DFT results

When the trigonal VHf2CN2(11-20) surface (space group P3m1, No. 156) (6.3 Å film) is calculated with PBEsol, the surface formation energy is 3.04 J/m2. We ran MACE-MPA-0 (machine-learned potential) on the cubic Cu2LiSi(110) surface (space group Fm-3m, No. 225) (8.0 Å film) and found that its surface formation energy is 1.07 J/m2. We ran HSE06 on the trigonal Sn2Ag5Pd(11-20) surface (space group P3m1, No. 156) (7.7 Å film) (remark: doubtful: it includes the strain energy of another functional's geometry) and found that its surface formation energy is 0.61 J/m2. When the (110) surface of Co4PtNi (space group Pmm2) (8.2 Å film) is calculated with PBEsol, the surface formation energy is 2.22 J/m2. We ran r2SCAN on the tetragonal GaAg2BS4(100) surface (space group I-4, No. 82) (8.2 Å film) and found that its surface formation energy is 0.65 J/m2. We ran LDA on the monoclinic RbO2F2(100) surface (space group C2/m, No. 12) (13.3 Å film) (remark: doubtful: it includes the strain energy of another functional's geometry) and found that its surface formation energy is -0.05 J/m2. We ran HSE06 on the (11-20) surface of Nb4GeC2Sb (space group P-6m2) (4.9 Å film) (remark: doubtful: it includes the strain energy of another functional's geometry) and found that its surface formation energy is 2.14 J/m2. We ran HSE06 on the monoclinic SnNiCuAg(010) surface (space group P2_1/m, No. 11) (6.5 Å film) (remark: doubtful: it includes the strain energy of another functional's geometry) and found that its surface formation energy is 1.02 J/m2.